Q: What does DFT (PBEsol) give for a (001) slab of E-phase TiNiSi (slab thickness = 3.5 Å)?
A: The work function is 3.9 eV.

Q: What does DFT (PBE) give for cubic CsRbO [F-43m]?
A: The theoretical band gap is 1.7 eV.

Q: What does DFT-LDA give for Se on the Te site (Se_Te) in tetragonal ZrGeTe [P4/nmm] (substituted fraction x = 1/8)?
A: The substitution energy is -0.7 eV.

Task: estimate the MACE-MPA-0 (machine-learned potential) result for rhombohedral MgGeTiSnO6 [R3].
Answer: formation energy -2.2 eV per atom

Task: estimate the DFT-LDA result for a (100) slab of alpha-TiPt (slab thickness = 6.9 Å).
Answer: density of states within about 0.2 eV of the Fermi level 1.275 states/eV per atom

Experimentally, Fe2O3 (R-3c) has a mean surface energy of 1.357 J/m².
Q: What does PBE+U give for a (0001) slab of rhombohedral diiron trioxide (Fe2O3) [R-3c] (slab thickness = 8.9 Å) (remark: doubtful: it includes the strain energy of another functional's geometry)?
A: The surface energy is 1.1 J/m².

Q: What does MACE-MPA-0+D3(BJ) (machine-learned potential) give for hexagonal CsRbNi2Cl6 [P-6m2]?
A: The shear modulus (Hill average) is 11.10 GPa, the Young's modulus (Hill average) is 28.49 GPa, the highest zone-centre vibration of the computed cell is 277.3 cm⁻¹, the energy of mixing from CsNiCl3 and RbNiCl3 in the P63/mmc structure is 1.814 meV/atom, the Poisson's ratio (Hill average) is 0.283 and the longitudinal speed of sound in a polycrystal is 3.232 km/s.

Q: What does DFT (PBE) give for the (100) surface of PbS2 [I4/mcm] (9.1 Å film)?
A: The electron affinity is 4.4 eV.

Task: estimate the DFT (PBEsol) result for a neutral Sn antisite on the Se site (Sn_Se) in orthorhombic TiSnS3Se [Ima2] (24-site supercell, all Δμ = 0 relative to the elemental phases) (remark: doubtful: it includes the strain energy of another functional's geometry).
Answer: formation energy 0.1 eV

Task: estimate the DFT (PBEsol) result for monoclinic Cd2Zn2S3Se [Pm].
Answer: bulk modulus 65 GPa

Q: What does LAK give for a neutral As antisite on the Al site (As_Al) in tetragonal AlBAs2 [P-4m2] (32-site supercell, all Δμ = 0 relative to the elemental phases) (remark: doubtful: it includes the strain energy of another functional's geometry)?
A: The formation energy is 2.9 eV.

Task: estimate the DFT (PBE) result for zinc-blende SnC [F-43m].
Answer: volume 16 Å³ per atom

Q: What does PW91 give for a (11-20) slab of trigonal NbGeCSi [P3m1] (slab thickness = 3.7 Å)?
A: The work function is 3.5 eV.

Task: estimate the SCAN result for a neutral Zn vacancy in CdZnGe2O6 [R3] (40-atom cell).
Answer: net spin moment of the cell 2 μB and largest spin moment on one atom 0.099 μB

In experiments on undoped RuP4 (h, triclinic, P-1), the band gap is 0.64 eV (powder, 400 to 550 K, thermal gap, twice the resistivity activation energy, resistivity vs temperature).
Task: estimate the DFT-LDA result for Si substituting for P (site 5 of 6) in β-RuP4 [P-1] (8.33% Si).
Answer: theoretical widest gap near the Fermi level 0.878 eV and theoretical gap between filled and empty levels 0.000 eV

Task: estimate the DFT (PBE) result for Ag on the Li site (Ag_Li) in tetragonal Li4SrS2Br2 [P4/mmm] (substituted fraction x = 1/16).
Answer: lattice constant a 4.457 Å, lattice constant c 10.93 Å, mean distance from the doped site to its 2 nearest neighbours 2.371 Å and change in volume per atom 0.972 %

Task: estimate the DFT (PBEsol) result for a (101) slab of tetragonal dizirconium silicide (Zr2Si) [I4/mcm] (slab thickness = 4.1 Å).
Answer: surface energy 2.2 J/m²

Task: estimate the BLYP result for rhombohedral InAlO3 [R3c].
Answer: theoretical widest gap near the Fermi level 2.822 eV and theoretical gap between filled and empty levels 2.822 eV

Task: estimate the DFT (PBE) result for an Au substitutional (Au_Mo) in cubic molybdenum (Mo) [Im-3m] (substituted fraction x = 1/32).
Answer: density of states within about 0.4 eV of the Fermi level 0.688 states/eV per atom

Q: What does HSE06 hybrid DFT give for a (10-11) slab of rhombohedral C4Si [R-3m] (slab thickness = 9.5 Å)?
A: The work function is 5.1 eV.

Q: What does DFT (PBEsol) give for monoclinic SnSi5 [P2/m] (remark: doubtful)?
A: The elastic Debye temperature is 464.2 K.

Q: What does SCAN give for trigonal TaMoSSe3 [P3m1] (remark: doubtful)?
A: The density of states within about 0.4 eV of the Fermi level is 0.360 states/eV per atom.

Q: What does DFT (PBE) give for Zn on the Al site (Zn_Al) in orthorhombic Ag6AlBi [Pmm2] (substituted fraction x = 1/4)?
A: The density of states within about 0.4 eV of the Fermi level is 0.273 states/eV per atom.

Q: What does vdW-DF-cx give for a (11-20) slab of hexagonal NiPt [P-6m2] (slab thickness = 8.0 Å) (remark: doubtful: it includes the strain energy of another functional's geometry)?
A: The surface energy is 2.6 J/m².

Q: What does DFT-LDA give for WMoSeTe2S [P3m1] (remark: doubtful: it includes the strain energy of another functional's geometry)?
A: The energy of mixing from WMoSeTe3 and WMoSeS3 in the P3m1 structure is 36.20 meV/atom.

Q: What does DFT (PBE) give for a (100) slab of monoclinic Hf3NbN4 [C2/m] (slab thickness = 15.5 Å)?
A: The mean distance to the nearest neighbour is 2.184 Å, the distance between the film's outermost nuclei is 15.04 Å and the shortest distance between two atoms is 1.986 Å.

Q: What does MS2 give for a neutral Nb vacancy (V_Nb) (next to 6 Se) in hexagonal NbSSe [P-6m2] (24-site supercell, all Δμ = 0 relative to the elemental phases) (remark: doubtful: it includes the strain energy of another functional's geometry)?
A: The formation energy is 4.3 eV.

Task: estimate the MACE-MPA-0 (machine-learned potential) result for a (110) slab of tetragonal FeRu [P4/mmm] (slab thickness = 5.4 Å).
Answer: surface energy 2.4 J/m²

Task: estimate the DFT-LDA result for tetragonal HfZr3O8 [P-42m].
Answer: theoretical widest gap near the Fermi level 3.977 eV and theoretical gap between filled and empty levels 3.977 eV

Q: What does DFT-LDA give for monoclinic Al2AsN [Cm]?
A: The density of states within about 0.4 eV of the Fermi level is 0.063 states/eV per atom.

Q: What does AM05 give for tetragonal FeCo3PdNi3 [P4mm]?
A: The theoretical band gap is 0.0 eV.

Q: What does PET-MAD-S 1.6 (machine-learned potential) give for orthorhombic Ga2AlPAs2 [Imm2]?
A: The volume is 22 Å³ per atom.